Calculated properties

According to LAK with a full core hole on r²SCAN geometries, an O atom (neighbours Zn at 1.90 Å (which has 5 O), Zn at 1.99 Å (5 O), In at 2.12 Å (6 O), In at 2.27 Å (5 O)) in amorphous indium-zinc oxide (1:2 In:Zn) (melt-quench model no. 7, without defects, 1 eV smearing, energy calibration from the experimental ZnO peak position) (remark: not checked against measurements; a learned potential made the glass) has a peak cross-section of the O K-edge absorption (1st of 4 peaks) of 0.91 Mb, a peak cross-section of the O K-edge absorption (2nd of 4 peaks) of 0.88 Mb, a peak cross-section of the O K-edge absorption (3rd of 4 peaks) of 0.49 Mb and a peak cross-section of the O K-edge absorption (4th of 4 peaks) of 0.46 Mb.
At the LAK with a full core hole on r²SCAN geometries level, an O atom (of a hydroxyl; neighbours In at 2.13 Å (which has 6 O), In at 2.16 Å (6 O); H at 0.992 Å; 0.99 Å from the defect) at interstitial H (charge +1; as a hydroxyl; nearest metals In at 2.6 Å, In at 2.7 Å, In at 3.0 Å, In at 3.1 Å and In at 3.1 Å) in amorphous In-Zn oxide (In:Zn = 2:1) (1 eV broadening, energy scale calibrated to ZnO's measured peak) (remark: not checked against measurements; a learned potential made the glass; includes a lasting rearrangement of the glass) shows a peak cross-section of the O K-edge absorption (1st of 2 peaks) of 0.65 Mb and a peak cross-section of the O K-edge absorption (2nd of 2 peaks) of 1.40 Mb.